First-principles data

According to r2SCAN+D4, P4Se5 (Pna21) has a B0 of 13 GPa. At the DFT-r2SCAN level, In5NiCa(112) (P4/mmm) (no spin) shows a γ_surf of 0.7 J/m^2. According to DFT-r2SCAN, Ir3ZrSc3 (R-3) (no spin) has a shear modulus G of 52.8 GPa and a modulus of elasticity in tension of 142 GPa. According to DFT-r2SCAN, Al3Fe4 (I4/mmm) has a shear modulus G of 74 GPa and a modulus of elasticity in tension of 190 GPa. At the DFT-r2SCAN level, Ni2Mg3La4 (P2/m) shows a calculated Eg of 0.0 eV. According to the RPA on the volume (on r2SCAN's orbitals), AlFe4Ge (C2/m) has a V_RPA of 12.60 Å3/atom. According to r2SCAN+rVV10, AlSiSe3 (P-31m) has a mean atomic volume of 23 Å3/atom. At the r2SCAN+D4 level, BiGeTe3 (P-31m) shows a mean atomic volume of 34 Å3/atom. According to DFT-r2SCAN, NbCu6O8 (I422) has a volumetric mass density of 5.25 g/cm3, a decomposition energy (negative if stable) of 122 meV/atom, an E_coh per atom of 4.62 eV atom⁻¹ and an electronic density of states at the Fermi level N(EF) of 0.32 per eV per atom. According to r2SCAN+rVV10, MgCa (Pm-3m) has a volumetric mass density of 1.73 g/cm3, a decomposition energy (negative if stable) of 17 meV/atom, an E_coh per atom of 2.10 eV atom⁻¹ and an electronic density of states at the Fermi level N(EF) of 0.77 per eV per atom. According to DFT-r2SCAN, RuAsP (P2/m) has a formation enthalpy of -0.5 eV atom⁻¹. At the the RPA on the bulk modulus (on r2SCAN's orbitals) level, spinel zinc thioaluminate shows a RPA bulk modulus of 97 GPa. According to DFT-r2SCAN, Sc5SbS4 (Immm) has a shear modulus G of 54 GPa and a modulus of elasticity in tension of 136 GPa. At the DFT-r2SCAN level, BaCaMgP2 (P3m1) shows a B0 of 47 GPa. At the r2SCAN+rVV10 level, GaHg2AgSe4 (I-42m) shows a net spin moment of 0.0 μ_B/atom. According to r2SCAN+U, V4Mn3Cs3O16 (P-1) has a shear modulus G of 21 GPa and a modulus of elasticity in tension of 52 GPa.